{"formula": "tetragonal MoFe4", "sg": "I4/m", "case": "neutral antisite Fe on the Mo sublattice, periodic cell with 25 atoms", "xc": "DFT-LDA", "remark": "doubtful", "mean density of states in a window of roughly ±0.4 eV centred on EF [states/eV per atom]": 0.704, "spin polarisation in the vicinity of the Fermi level [%]": 3.23, "total spin moment per cell [μB]": 45.41, "maximum local spin moment [μB]": 2.324}
{"formula": "trigonal ordered Hf0.5Zr0.5Se1.25Te0.75", "sg": "P3m1", "xc": "r2SCAN+D3(BJ)", "mean density of states in a window of roughly ±0.4 eV centred on EF [states/eV per atom]": 0.187}
{"formula": "Mn8GaGe3", "sg": "Amm2", "xc": "DFT (PBEsol)", "mean density of states in a window of roughly ±0.4 eV centred on EF [states/eV per atom]": 0.999, "spin polarisation in the vicinity of the Fermi level [%]": 16.80, "maximum local spin moment [μB]": 2.290}
{"formula": "cubic HfRuRhIn", "sg": "F-43m", "case": "neutral antisite Rh on the Hf sublattice, periodic cell with 32 atoms", "xc": "HSE06 hybrid DFT", "remark": "doubtful: the average over energy may be far from the value at the Fermi level itself, and can even change the other way", "mean density of states in a window of roughly ±0.4 eV centred on EF [states/eV per atom]": 0.215}
{"formula": "tetragonal Ba2Ti5O9", "sg": "P4/mmm", "xc": "DFT (PBEsol)", "mean density of states in a window of roughly ±0.4 eV centred on EF [states/eV per atom]": 0.340}
{"formula": "tetragonal Pt3Al", "sg": "P4/mbm", "case": "substitutional Na impurity at the Pt site (site 3 of 3), doped with 4.17% sodium", "xc": "GAM", "mean density of states in a window of roughly ±0.4 eV centred on EF [states/eV per atom]": 0.533}
{"formula": "Hf5GaSb3", "sg": "P63/mcm", "case": "Bi substituting for Sb, 1 in 12", "xc": "HSE06 hybrid DFT", "mean density of states in a window of roughly ±0.4 eV centred on EF [states/eV per atom]": 0.328}
{"formula": "rhombohedral Mg2Pd4AuBi", "sg": "R-3m", "xc": "vdW-DF3-opt2", "mean density of states in a window of roughly ±0.4 eV centred on EF [states/eV per atom]": 0.402}
{"formula": "tetragonal Ba2Cu4SnSb3", "sg": "P-4m2", "xc": "DFT (PBEsol)", "mean density of states in a window of roughly ±0.4 eV centred on EF [states/eV per atom]": 0.332}
{"formula": "rhombohedral Co3Cu5", "sg": "R-3m", "xc": "v2-sregTM", "mean density of states in a window of roughly ±0.4 eV centred on EF [states/eV per atom]": 0.583, "spin polarisation in the vicinity of the Fermi level [%]": -46.92, "maximum local spin moment [μB]": 1.716}
{"formula": "Y5Ni2Te", "sg": "Fmmm", "case": "neutral Ni vacancy, 32-atom cell", "xc": "r2SCAN meta-GGA", "mean density of states in a window of roughly ±0.4 eV centred on EF [states/eV per atom]": 0.898}
{"formula": "monoclinic ordered Sn0.5Ge0.1875Si0.3125", "sg": "Pm", "case": "substitutional As impurity at the Sn site (site 2 of 8), 1/16 substitution", "xc": "r2SCAN meta-GGA", "mean density of states in a window of roughly ±0.4 eV centred on EF [states/eV per atom]": 0.159}
{"formula": "tetragonal Pb2CdSnTe4", "sg": "P4mm", "xc": "r2SCAN+SOC", "mean density of states in a window of roughly ±0.4 eV centred on EF [states/eV per atom]": 0.133}
{"formula": "rhombohedral La8Rh3Co", "sg": "R-3m", "case": "substitutional Sr impurity at the La site (next to 3 Rh), 1/16 substitution", "xc": "r2SCAN meta-GGA", "mean density of states in a window of roughly ±0.4 eV centred on EF [states/eV per atom]": 0.892}
{"formula": "rhombohedral Hf2InN", "sg": "R-3m", "xc": "optB86b-vdW", "mean density of states in a window of roughly ±0.4 eV centred on EF [states/eV per atom]": 0.380}
{"formula": "rhombohedral ZrTi4N2", "sg": "R-3m", "case": "substitutional W impurity at the Ti site (site 2 of 2), 1/16 substitution", "xc": "DFT (PBEsol)", "mean density of states in a window of roughly ±0.4 eV centred on EF [states/eV per atom]": 0.875}
{"formula": "cubic TaNi4Cu", "sg": "F-43m", "case": "neutral C at an interstitial site, periodic cell with 24 atoms", "xc": "r2SCAN meta-GGA", "mean density of states in a window of roughly ±0.4 eV centred on EF [states/eV per atom]": 0.654}
{"formula": "Fe15GaAl4", "sg": "P4/mmm", "xc": "HISS", "remark": "doubtful: it relaxed to a cell whose proportions differ from the given one's by over 8%", "mean density of states in a window of roughly ±0.4 eV centred on EF [states/eV per atom]": 0.337, "spin polarisation in the vicinity of the Fermi level [%]": -39.23, "maximum local spin moment [μB]": 3.121}
{"formula": "hexagonal FePd3", "sg": "P6_3/mmc", "experiment": "FePd3 (Cu3Au type, Pm-3m): ordered moment = 2.7 μB (for Fe)", "xc": "DFT (PBEsol)", "mean density of states in a window of roughly ±0.4 eV centred on EF [states/eV per atom]": 0.875, "spin polarisation in the vicinity of the Fermi level [%]": -41.93, "maximum local spin moment [μB]": 3.288}
{"formula": "rhombohedral Sc2Pt3Al", "sg": "R-3m", "xc": "DFT (PBEsol)", "mean density of states in a window of roughly ±0.4 eV centred on EF [states/eV per atom]": 0.574}
{"formula": "SrPt4ZnSb", "sg": "P-1", "case": "neutral Pt vacancy (site 3 of 4), 42-atom cell", "xc": "r2SCAN meta-GGA", "mean density of states in a window of roughly ±0.4 eV centred on EF [states/eV per atom]": 0.343}
{"formula": "orthorhombic Y2Pd4CuGa3", "sg": "C222", "case": "substitutional Ag impurity at the Pd site (site 2 of 3), 1/12 substitution", "xc": "HSEsol", "mean density of states in a window of roughly ±0.4 eV centred on EF [states/eV per atom]": 0.411}
{"formula": "Nb3Rh", "sg": "Pm-3n", "xc": "optB88-vdW", "mean density of states in a window of roughly ±0.4 eV centred on EF [states/eV per atom]": 0.951}
{"formula": "cubic Rh7Pd", "sg": "Fm-3m", "xc": "OFR2", "mean density of states in a window of roughly ±0.4 eV centred on EF [states/eV per atom]": 1.544}
{"formula": "ScMn6Sn6", "sg": "P6/mmm", "case": "Ge substituting for Sn (site 3 of 3), 1 in 18", "xc": "r2SCAN meta-GGA", "mean density of states in a window of roughly ±0.4 eV centred on EF [states/eV per atom]": 0.681, "spin polarisation in the vicinity of the Fermi level [%]": -43.40, "total spin moment per cell [μB]": 60.03, "maximum local spin moment [μB]": 3.713}
{"formula": "Mg2VO4", "sg": "Fd-3m", "case": "Cd substituting for V, 1 in 4", "xc": "DFT (PBEsol)", "mean density of states in a window of roughly ±0.4 eV centred on EF [states/eV per atom]": 0.237, "spin polarisation in the vicinity of the Fermi level [%]": 69.18, "total spin moment per cell [μB]": 1, "maximum local spin moment [μB]": 0.398}
{"formula": "trigonal ordered PtS0.4Se0.6Te", "sg": "P3m1", "case": "substitutional Bi impurity at the Te site (site 4 of 5), 1/15 substitution", "xc": "HSE06+D3(BJ)", "mean density of states in a window of roughly ±0.4 eV centred on EF [states/eV per atom]": 0.212}
{"formula": "orthorhombic Ba2AgZn3In4", "sg": "C222", "case": "substitutional Al impurity at the In site (site 2 of 3), 1/12 substitution", "xc": "DFT (PBEsol)", "mean density of states in a window of roughly ±0.4 eV centred on EF [states/eV per atom]": 0.535}
{"formula": "monoclinic Ga2B3N3As2", "sg": "Cm", "case": "substitutional Ge impurity at the As site (3-fold site), doped with 16.7% germanium", "xc": "r2SCAN meta-GGA", "mean density of states in a window of roughly ±0.4 eV centred on EF [states/eV per atom]": 0.062}
{"formula": "tetragonal Y2MnPt3Al4", "sg": "P-4m2", "xc": "HSE12s", "mean density of states in a window of roughly ±0.4 eV centred on EF [states/eV per atom]": 0.494, "spin polarisation in the vicinity of the Fermi level [%]": -1.65, "maximum local spin moment [μB]": 4.352}
{"formula": "tetragonal CaSc2Pd2", "sg": "P4/mbm", "case": "neutral H at an interstitial site, periodic cell with 30 atoms", "xc": "DFT (PBEsol)", "mean density of states in a window of roughly ±0.4 eV centred on EF [states/eV per atom]": 0.814}
{"formula": "NbS3-I", "sg": "P-1", "case": "Cr substituting for Nb (site 1 of 2), 1 in 8", "xc": "rVV10", "mean density of states in a window of roughly ±0.4 eV centred on EF [states/eV per atom]": 0.168, "spin polarisation in the vicinity of the Fermi level [%]": 5.35, "total spin moment per cell [μB]": 2.999, "maximum local spin moment [μB]": 2.607}